* orthorhombic SrPdIn (Pnma, No. 62), crystal structure from r2SCAN, cell edges b, a, c in order of increasing length: r²SCAN average Fermi velocity 5.80 ×10⁵ m/s
* half-Heusler MgCuBi, relaxed using the r2SCAN functional: LAK average Fermi velocity 8.15 ×10⁵ m/s
* hexagonal LuOs3B2 (P6/mmm, No. 191), relaxed using the r2SCAN functional: GGA-PBEsol average Fermi velocity 5.08 ×10⁵ m/s
* tetragonal CaCu2Ge2 (I4/mmm, No. 139), relaxed using the r2SCAN functional: GGA-PBEsol average Fermi velocity 8.94 ×10⁵ m/s
* hexagonal SrHgSn (P63mc, No. 186), relaxed using the r2SCAN functional: r2SCAN + spin-orbit coupling (remark: its Fermi surface is small, so slight doping could change this greatly) average Fermi velocity 6.15 ×10⁵ m/s
* CsCl-type LiHg, relaxed using the r2SCAN functional: GGA-PBEsol average Fermi velocity 12.5 ×10⁵ m/s
* LaIr2B2C (I4/mmm), r2SCAN structure: LAK average Fermi velocity 5.99 ×10⁵ m/s
* hexagonal HfNi3 (P63/mmc, No. 194), relaxed using the r2SCAN functional: r2SCAN + spin-orbit coupling average Fermi velocity 3.88 ×10⁵ m/s
* triclinic Ta6S (P-1, No. 2), geometry optimized at the r²SCAN level, axis convention a < c < b: r2SCAN + spin-orbit coupling average Fermi velocity 2.13 ×10⁵ m/s
* Ti5Al2C3 (R-3m), r2SCAN structure: HSE average Fermi velocity 5.66 ×10⁵ m/s
* tetragonal Ta5As4 (I4/m, No. 87), relaxed using the r2SCAN functional: r2SCAN + spin-orbit coupling average Fermi velocity 3.73 ×10⁵ m/s
* YZnAl (P63/mmc), r2SCAN structure: r²SCAN average Fermi velocity 5.67 ×10⁵ m/s
* orthorhombic La2Ir3Ge5 (Ibam, No. 72), r²SCAN geometry, c < a < b setting: GGA-PBEsol average Fermi velocity 3.62 ×10⁵ m/s
* hexagonal Zr5Al4 (P63/mcm, No. 193), relaxed using the r2SCAN functional: HSE average Fermi velocity 3.78 ×10⁵ m/s
* ThCr2Si2-type BaRh2As2, relaxed using the r2SCAN functional: r2SCAN + spin-orbit coupling average Fermi velocity 4.84 ×10⁵ m/s
* orthorhombic YAuAl (Pnma, No. 62), crystal structure from r2SCAN, cell edges b, a, c in order of increasing length: GGA-PBEsol average Fermi velocity 4.37 ×10⁵ m/s
* Bi7Cu4S12 (C2/m), r2SCAN structure, axes b < c < a: r2SCAN + spin-orbit coupling average Fermi velocity 3.34 ×10⁵ m/s
* orthorhombic YNiAl4 (Cmcm, No. 63), geometry optimized at the r²SCAN level, axis convention a < c < b: r²SCAN average Fermi velocity 6.50 ×10⁵ m/s
* rock-salt LuS, relaxed using the r2SCAN functional: r²SCAN average Fermi velocity 10.4 ×10⁵ m/s
* safflorite (CoAs2) (Pnnm, No. 58), r²SCAN geometry, c < a < b setting: GGA-PBEsol average Fermi velocity 4.27 ×10⁵ m/s
* NiRhAs (P4/nmm), r2SCAN structure: r²SCAN average Fermi velocity 6.52 ×10⁵ m/s
* LaPtGa (Pnma), r2SCAN structure, axes b < a < c: LAK average Fermi velocity 4.43 ×10⁵ m/s
* orthorhombic Ba3Hg10In (Immm, No. 71), structure optimized with r2SCAN, axes chosen so that c > b > a: HSE average Fermi velocity 6.08 ×10⁵ m/s
* BaNb7O9 (P4/mmm), r2SCAN structure: GGA-PBEsol average Fermi velocity 4.51 ×10⁵ m/s